Simulation summary

## m-HfO2, La at the Hf position, μ_tot(q = 0) = 1 μB, μ_tot(q = -1) = 0 μB
HISS + one-dimensional multiphonon theory with HSE06 coupling results
remark: the host also self-traps holes; near or past the s-wave limit, so it only shows fast capture; such values missed their lab check badly, and real capture can be far faster
hole capture cross section by direct multiphonon emission at 300 K for the defect in charge state -1: 1.5e-13 cm²